Calculated properties

Calculations on Zn2NiFe (P4/mmm) with MS-PBEl yield a ΔHf of -0.1 eV/atom. Calculations on Zr2N2Se (P63/mmc) (-1% biaxial strain in the (0001) plane) with PBEsol yield a computed smallest direct gap of 1.532 eV. With PBEsol, we obtain for Al2TiNi (P3m1) an elastic-constant Debye temperature TD of 361.5 K. Calculations on Cr2TiCN2 (P3m1) with r2SCAN+rVV10 yield a spin polarisation in the vicinity of the Fermi level of -46.74 % and a maximum local spin moment of 0.326 Bohr magnetons. With HISS, we obtain for SnLi2K2Te4 (Fmm2) (+2.4% biaxial strain in the (001) plane) a computed energy gap of 2.1 eV. Calculations on ZnAgPd (I4mm) with LDA yield an average volume per atom of 14 Å³ per atom. Calculations on Ca4S3Se (P4/mmm) with SCAN+rVV10 yield an average volume per atom of 24 Å³ per atom. With GW (G₀W₀@HSE06), we obtain for BaNaSeF (P4/nmm) a computed energy gap of 5.0 eV. Calculations on Mn2MgO8 (P-3m1) with ωB97X yield a computed smallest direct gap of 7.797 eV. With PBEsol, we obtain for Be2SeTe (I-42d) (+0.75% biaxial strain in the (100) plane) (remark: without LO-TO splitting) a highest optical phonon frequency at Γ of 567 cm^-1. Calculations on PdTaGe (P-6m2) with SCAN (remark: doubtful: the cell isn't fully relaxed) yield a computed energy gap of 0.0 eV. Calculations on Sr2AuAl (R3m) with HSE06 yield a wavenumber of the lowest-lying optical phonon at the Brillouin zone centre (negative if imaginary) of 72.11 cm^-1. Calculations on Al2InScN4 (I-4) with PBEsol yield an effective mass of electrons of 0.31 mₑ. With r2SCAN, we obtain for GaInW2O8 (Imm2) (at 4.5 GPa) an average volume per atom of 11 Å³ per atom. Calculations on Hf2SrPb2O7 (I4/mmm) with r2SCAN yield a ΔHf of -2.8 eV/atom. With PBEsol+U, we obtain for Zn2Pt2LaSr (P-3m1) (remark: doubtful) a N(E) within ~0.2 eV of EF of 0.569 states/eV per atom. With PBEsol, we obtain for HfTiN2O (I4mm) a compression modulus of 169 GPa. With PBEsol, we obtain for Ba2ZnF6 (P-3m1) an average volume per atom of 14 Å³ per atom. With MS-B86bl, we obtain for RhLiCu4 (F-43m) an average volume per atom of 12 Å³ per atom. With LDA, we obtain for AlCo4Nb (F-43m) (+0.75% uniaxial strain along [001]) an average volume per atom of 11 Å³ per atom. Calculations on Al5PtCo (Cm) with PBEsol (remark: without LO-TO splitting) yield a highest optical phonon frequency at Γ of 409 cm^-1. With PET-OMat-S (machine-learned potential), we obtain for Cs2Na2ZrS3Se (P1) a ΔHf of -1.4 eV/atom. Calculations on Pd2Pt (P-3m1) (+3% biaxial strain in the (0001) plane, other dimensions held) with r2SCAN (remark: without LO-TO splitting) yield a highest optical phonon frequency at Γ of 174 cm^-1. Calculations on VCu2S4 (P-42m) (+1.6% biaxial strain in the (001) plane) with HSE06+D3(BJ) yield an average volume per atom of 20 Å³ per atom.